| crystal | symmetry | theory | ΔH_f [eV/atom] | measured |
|---|---|---|---|---|
| Cs2LiPO4 | No. 216 | DFT-r2SCAN | -2.42 | - |
| Co2TlAs2 | I4/mmm | DFT-r2SCAN | -0.09 | - |
| Y4Cd3F18 | I-43m | DFT-PBEsol | -3.38 | - |
| Tb2C2Te | No. 15 | DFT-r2SCAN | -0.94 | - |
| ScMoCo2SiAs | No. 31 | r2SCAN+rVV10 | -0.59 | - |
| La8LuSc7SbAsSe12S8Br2 | No. 1 | DFT-r2SCAN | -2.16 | - |
| sodium zirconium nitride NaZr2N3 | No. 71 | DFT-PBEsol | -1.44 | - |
| Zr6CO | No. 155 | DFT-r2SCAN | -0.99 | - |
| monoclinic MoO2 | - | DFT-r2SCAN | -2.07 | formation enthalpy -589.5 kJ/mol (298 K) |
| CuCrP2Se6 | No. 5 | r2SCAN+rVV10 | -0.34 | - |
| calcium copper phosphide CaCu4P2 | No. 136 | DFT-PBEsol | -0.50 | - |
| iron aluminum vanadium oxide FeAlV2O8 | No. 12 | r2SCAN+U | -2.42 | - |
| barium yttrium boride BaYB12 | No. 123 | r2SCAN+rVV10 | -0.50 | - |
| V3W13SnAs | I4mm | DFT-r2SCAN | -0.05 | - |
| CuMgBe2AlO5 | No. 160 | DFT-r2SCAN | -2.60 | - |
| KNaLa2V2O8 | No. 129 | DFT-r2SCAN | -2.96 | - |